{"formula": "interstitial N at the Σ3 (112)[1-10] symmetric tilt grain boundary in L12 Al3Sc", "case": "areal solute density 0.61 atoms/nm²", "xc": "r2SCAN", "remark": "not checked against measurements", "segregation energy relative to the equivalent site in bulk Al3Sc (negative if bound), most stable site [eV]": -0.98}